r2SCAN meta-GGA gives beta-calcium tetrahydroborate [P4_2/m] an elastic constant C11 of 28.7 GPa, an elastic constant C12 of 12.2 GPa, an elastic constant C13 of 12.0 GPa, an elastic constant C33 of 59.4 GPa, an elastic constant C44 of 11.5 GPa and an elastic constant C66 of 12.1 GPa. r2SCAN meta-GGA gives CrRh4 [I4/m] an elastic constant C11 of 397 GPa, an elastic constant C12 of 137 GPa, an elastic constant C13 of 172 GPa, an elastic constant C33 of 365 GPa, an elastic constant C44 of 179 GPa and an elastic constant C66 of 150 GPa. r²SCAN+rVV10 gives Zr2Te4O11Br2 [P-1] an elastic constant C44 of 21.8 GPa, an elastic constant C55 of 38.5 GPa, an elastic constant C66 of 30.0 GPa, an elastic constant C14 of 5.3 GPa, an elastic constant C15 of 9.1 GPa and an elastic constant C16 of -12.3 GPa. r2SCAN meta-GGA predicts that Ru3Co3Nb2 [Pmmm] has an elastic constant C44 of 143 GPa, an elastic constant C55 of 161 GPa and an elastic constant C66 of 166 GPa.